Simulation summary

We ran PBEsol ΔSCF on r²SCAN+rVV10 geometries on a surface Al atom (bonded to 5 O and F; 3.2 Å below the surface's top heavy atom; one of 10 alike) of fluorinated α-Al2O3(1-102), with 8.2 terminal F and 8.2 bridging F per nm² (remark: its lab check passed, but had no case like this; the surface is metastable, as it has a lower form) and found that its core-level Al 2p3/2 binding-energy shift (relative to the substrate's own line) is 0.30 eV.